chromium iron hydride (CrFeH) [No. 51], +0.75% (100) biaxial strain
functional: DFT-PBEsol
computed band gap: 0.00 eV